Computed values

According to Boltzmann equation in PET-MAD, on a structure that the potential relaxed and DFT didn't, Cu3Li3N2 in R32 (temperature: 300) has a MLIP-BTE ⟨κ_lat⟩ at 300 K of 4.32 W/(m K), a MLIP-BTE lattice thermal conductivity κL in the best-conducting direction at 300 K of 4.78 W/(m K), a LTC in the most thermally resistive direction at 300 K from the phonon Boltzmann equation with MLIP force constants of 4.10 W/(m K), a κL anisotropy (max/min) at 300 K from the phonon BTE with an ML potential of 1.17, an isotopically pure mean κL at 300 K (MLIP, BTE) of 4.40 W/(m K) and an average phonon linewidth as a percentage of frequency at 300 K from a BTE calculation with a machine learning potential (MLP) of 2.5 %. At the Boltzmann equation in PET-MAD, on a structure that the potential relaxed and DFT didn't level, K3AsSe4 in R3c (temperature: 300) shows a MLIP-BTE ⟨κ_lat⟩ at 300 K of 0.35 W/(m K), a MLIP-BTE lattice thermal conductivity κL in the best-conducting direction at 300 K of 0.36 W/(m K), a LTC in the most thermally resistive direction at 300 K from the phonon Boltzmann equation with MLIP force constants of 0.32 W/(m K), a κL anisotropy (max/min) at 300 K from the phonon BTE with an ML potential of 1.10, an isotopically pure mean κL at 300 K (MLIP, BTE) of 0.35 W/(m K) and an average phonon linewidth as a percentage of frequency at 300 K from a BTE calculation with a machine learning potential (MLP) of 7.0 %. At the Boltzmann equation in PET-MAD, on a structure that the potential relaxed and DFT didn't level, zircon (ZrSiO4) (temperature: 300, grain: 20) shows a MLIP-BTE ⟨κ_lat⟩ at 300 K of 23.14 W/(m K), a MLIP-BTE lattice thermal conductivity κL in the best-conducting direction at 300 K of 29.36 W/(m K), a LTC in the most thermally resistive direction at 300 K from the phonon Boltzmann equation with MLIP force constants of 20.03 W/(m K), a κL anisotropy (max/min) at 300 K from the phonon BTE with an ML potential of 1.47, an isotopically pure mean κL at 300 K (MLIP, BTE) of 23.68 W/(m K) and an average phonon linewidth as a percentage of frequency at 300 K from a BTE calculation with a machine learning potential (MLP) of 0.8 %. Experiment gives it a thermal conductivity of 0.05 W/(cm K) (zircon, ceramic). At the Boltzmann equation in PET-MAD, on a structure that the potential relaxed and DFT didn't level, PdCsTe2 in Cmce (temperature: 300) shows a MLIP-BTE ⟨κ_lat⟩ at 300 K of 0.23 W/(m K), a MLIP-BTE lattice thermal conductivity κL in the best-conducting direction at 300 K of 0.28 W/(m K), a LTC in the most thermally resistive direction at 300 K from the phonon Boltzmann equation with MLIP force constants of 0.17 W/(m K), a κL anisotropy (max/min) at 300 K from the phonon BTE with an ML potential of 1.62, an isotopically pure mean κL at 300 K (MLIP, BTE) of 0.23 W/(m K) and an average phonon linewidth as a percentage of frequency at 300 K from a BTE calculation with a machine learning potential (MLP) of 6.2 %. According to Boltzmann equation in PET-MAD, on a structure that the potential relaxed and DFT didn't, TaBa2Na3O6 in Fddd (temperature: 300) has a MLIP-BTE ⟨κ_lat⟩ at 300 K of 1.47 W/(m K), a MLIP-BTE lattice thermal conductivity κL in the best-conducting direction at 300 K of 1.62 W/(m K), a LTC in the most thermally resistive direction at 300 K from the phonon Boltzmann equation with MLIP force constants of 1.27 W/(m K), a κL anisotropy (max/min) at 300 K from the phonon BTE with an ML potential of 1.27, an isotopically pure mean κL at 300 K (MLIP, BTE) of 1.48 W/(m K) and an average phonon linewidth as a percentage of frequency at 300 K from a BTE calculation with a machine learning potential (MLP) of 5.2 %. At the Boltzmann equation in PET-MAD, on a structure that the potential relaxed and DFT didn't level, BiLuO4 in Cmmm (temperature: 300) shows a MLIP-BTE ⟨κ_lat⟩ at 300 K of 19.05 W/(m K), a MLIP-BTE lattice thermal conductivity κL in the best-conducting direction at 300 K of 23.36 W/(m K), a LTC in the most thermally resistive direction at 300 K from the phonon Boltzmann equation with MLIP force constants of 13.05 W/(m K), a κL anisotropy (max/min) at 300 K from the phonon BTE with an ML potential of 1.79, an isotopically pure mean κL at 300 K (MLIP, BTE) of 19.06 W/(m K) and an average phonon linewidth as a percentage of frequency at 300 K from a BTE calculation with a machine learning potential (MLP) of 1.4 %. According to Boltzmann equation in PET-MAD, on a structure that the potential relaxed and DFT didn't, lead selenate (PbSeO4) in I41/a (temperature: 300) has a MLIP-BTE ⟨κ_lat⟩ at 300 K of 1.27 W/(m K), a MLIP-BTE lattice thermal conductivity κL in the best-conducting direction at 300 K of 1.50 W/(m K), a LTC in the most thermally resistive direction at 300 K from the phonon Boltzmann equation with MLIP force constants of 0.81 W/(m K), a κL anisotropy (max/min) at 300 K from the phonon BTE with an ML potential of 1.86, an isotopically pure mean κL at 300 K (MLIP, BTE) of 1.28 W/(m K) and an average phonon linewidth as a percentage of frequency at 300 K from a BTE calculation with a machine learning potential (MLP) of 4.0 %. At the Boltzmann equation in PET-MAD, on a structure that the potential relaxed and DFT didn't level, Ta2O5 in C2/m (temperature: 300) shows a MLIP-BTE ⟨κ_lat⟩ at 300 K of 8.81 W/(m K), a MLIP-BTE lattice thermal conductivity κL in the best-conducting direction at 300 K of 14.86 W/(m K), a LTC in the most thermally resistive direction at 300 K from the phonon Boltzmann equation with MLIP force constants of 4.07 W/(m K), a κL anisotropy (max/min) at 300 K from the phonon BTE with an ML potential of 3.65, an isotopically pure mean κL at 300 K (MLIP, BTE) of 8.82 W/(m K) and an average phonon linewidth as a percentage of frequency at 300 K from a BTE calculation with a machine learning potential (MLP) of 4.1 %. Experimentally, Ta2O5 (phase not stated) has a thermal conductivity of 0.2 W/(m K) (thin film coating, photothermal displacement). At the Boltzmann equation in PET-MAD, on a structure that the potential relaxed and DFT didn't level, MgPbGe2O6 in C2/c (temperature: 300) shows a MLIP-BTE ⟨κ_lat⟩ at 300 K of 2.88 W/(m K), a MLIP-BTE lattice thermal conductivity κL in the best-conducting direction at 300 K of 3.22 W/(m K), a LTC in the most thermally resistive direction at 300 K from the phonon Boltzmann equation with MLIP force constants of 2.60 W/(m K), a κL anisotropy (max/min) at 300 K from the phonon BTE with an ML potential of 1.24, an isotopically pure mean κL at 300 K (MLIP, BTE) of 2.89 W/(m K) and an average phonon linewidth as a percentage of frequency at 300 K from a BTE calculation with a machine learning potential (MLP) of 2.6 %. At the Boltzmann equation in PET-OMat, on a structure that the potential relaxed and DFT didn't level, Pd3Rb2Te4 in Fddd (temperature: 300) shows a MLIP-BTE ⟨κ_lat⟩ at 300 K of 0.28 W/(m K), a MLIP-BTE lattice thermal conductivity κL in the best-conducting direction at 300 K of 0.36 W/(m K), a LTC in the most thermally resistive direction at 300 K from the phonon Boltzmann equation with MLIP force constants of 0.13 W/(m K), a κL anisotropy (max/min) at 300 K from the phonon BTE with an ML potential of 2.75, an isotopically pure mean κL at 300 K (MLIP, BTE) of 0.28 W/(m K) and an average phonon linewidth as a percentage of frequency at 300 K from a BTE calculation with a machine learning potential (MLP) of 7.0 %. According to Boltzmann equation in PET-MAD (on a structure that the potential relaxed and DFT didn't), Na3KS4 in P-6m2 (temperature: 300) has a MLIP-BTE ⟨κ_lat⟩ at 300 K of 1.30 W/(m K), a MLIP-BTE lattice thermal conductivity κL in the best-conducting direction at 300 K of 1.50 W/(m K), a LTC in the most thermally resistive direction at 300 K from the phonon Boltzmann equation with MLIP force constants of 0.90 W/(m K), a κL anisotropy (max/min) at 300 K from the phonon BTE with an ML potential of 1.62, an isotopically pure mean κL at 300 K (MLIP, BTE) of 1.30 W/(m K) and an average phonon linewidth as a percentage of frequency at 300 K from a BTE calculation with a machine learning potential (MLP) of 5.4 %. According to Boltzmann equation in PET-MAD, on a structure that the potential relaxed and DFT didn't, ThBe2Se4 in Cccm (temperature: 300, grain: 50) has a MLIP-BTE ⟨κ_lat⟩ at 300 K of 4.56 W/(m K), a MLIP-BTE lattice thermal conductivity κL in the best-conducting direction at 300 K of 4.75 W/(m K), a LTC in the most thermally resistive direction at 300 K from the phonon Boltzmann equation with MLIP force constants of 4.34 W/(m K), a κL anisotropy (max/min) at 300 K from the phonon BTE with an ML potential of 1.10, an isotopically pure mean κL at 300 K (MLIP, BTE) of 4.68 W/(m K) and an average phonon linewidth as a percentage of frequency at 300 K from a BTE calculation with a machine learning potential (MLP) of 1.0 %. According to Boltzmann equation in PET-MAD, on a structure that the potential relaxed and DFT didn't, ZnMg2Y2N4 in R-3m (temperature: 300) has a MLIP-BTE ⟨κ_lat⟩ at 300 K of 9.47 W/(m K), a MLIP-BTE lattice thermal conductivity κL in the best-conducting direction at 300 K of 11.52 W/(m K), a LTC in the most thermally resistive direction at 300 K from the phonon Boltzmann equation with MLIP force constants of 5.37 W/(m K), a κL anisotropy (max/min) at 300 K from the phonon BTE with an ML potential of 2.15, an isotopically pure mean κL at 300 K (MLIP, BTE) of 9.74 W/(m K) and an average phonon linewidth as a percentage of frequency at 300 K from a BTE calculation with a machine learning potential (MLP) of 1.3 %. According to Boltzmann equation in PET-MAD, on a structure that the potential relaxed and DFT didn't, Sc2CaS4 in C2/m (temperature: 300) has a MLIP-BTE ⟨κ_lat⟩ at 300 K of 6.18 W/(m K), a MLIP-BTE lattice thermal conductivity κL in the best-conducting direction at 300 K of 8.32 W/(m K), a LTC in the most thermally resistive direction at 300 K from the phonon Boltzmann equation with MLIP force constants of 4.13 W/(m K), a κL anisotropy (max/min) at 300 K from the phonon BTE with an ML potential of 2.02, an isotopically pure mean κL at 300 K (MLIP, BTE) of 6.23 W/(m K) and an average phonon linewidth as a percentage of frequency at 300 K from a BTE calculation with a machine learning potential (MLP) of 1.3 %. At the Boltzmann equation in PET-MAD, on a structure that the potential relaxed and DFT didn't level, YRb3Cl6 in R-3 (temperature: 300) shows a MLIP-BTE ⟨κ_lat⟩ at 300 K of 0.48 W/(m K), a MLIP-BTE lattice thermal conductivity κL in the best-conducting direction at 300 K of 0.51 W/(m K), a LTC in the most thermally resistive direction at 300 K from the phonon Boltzmann equation with MLIP force constants of 0.43 W/(m K), a κL anisotropy (max/min) at 300 K from the phonon BTE with an ML potential of 1.21, an isotopically pure mean κL at 300 K (MLIP, BTE) of 0.49 W/(m K) and an average phonon linewidth as a percentage of frequency at 300 K from a BTE calculation with a machine learning potential (MLP) of 7.2 %. According to Boltzmann equation in PET-MAD, on a structure that the potential relaxed and DFT didn't, NaAuO2 in C2/m (temperature: 300) has a MLIP-BTE ⟨κ_lat⟩ at 300 K of 16.32 W/(m K), a MLIP-BTE lattice thermal conductivity κL in the best-conducting direction at 300 K of 39.70 W/(m K), a LTC in the most thermally resistive direction at 300 K from the phonon Boltzmann equation with MLIP force constants of 3.29 W/(m K), a κL anisotropy (max/min) at 300 K from the phonon BTE with an ML potential of 12.07, an isotopically pure mean κL at 300 K (MLIP, BTE) of 16.33 W/(m K) and an average phonon linewidth as a percentage of frequency at 300 K from a BTE calculation with a machine learning potential (MLP) of 2.8 %.